Computed values

Compound & Symmetry & Functional & Result \\
\hline
Cd$_{3}$Be$_{2}$Se$_{5}$ & Imm2 & r2SCAN0 & calculated band gap E$_{g}$ 3.1 eV \\
Co5CuAl4 & P4/mmm & PET-OMat-S (machine-learned potential) & V/N 12 Å3/atom \\